DFT results

PBE+D4 gives Al1 As6 Ga5 (R3) a calculated band gap of 0.36 eV.
GLLB-SC gives HfO2 (P42/nmc) a calculated band gap of 7.76 eV. Experiment gives HfO2 (phase not stated) a band gap of 5.6 eV (approximate, gate dielectric).